r²SCAN gives ZnIrMg4 (space group #140) a unit cell dimension a of 6.450 Å and a length of lattice vector c of 11.00 Å.
r²SCAN gives Hf3N (space group #182) a unit cell dimension a of 5.550 Å, a length of lattice vector c of 5.174 Å, a volumetric mass density of 13.22 g/cm3, a mean nearest-neighbour distance of 2.228 Å and an average distance between N and its 6 nearest neighbours of 2.228 Å.
r²SCAN predicts that a substitutional S impurity at the Se site (SSe) in Ag3RbSe2 (space group #164) (1 in every 12 substituted) has a unit cell dimension a of 5.846 Å, a length of lattice vector c of 6.322 Å, an average nearest-neighbor distance at the 3-coordinate dopant site of 2.400 Å and a relative variation of the volume per atom of -0.606 %.
r²SCAN predicts that MgYSn2 (space group I4/mmm) has a unit cell dimension a of 4.559 Å and a length of lattice vector c of 9.440 Å.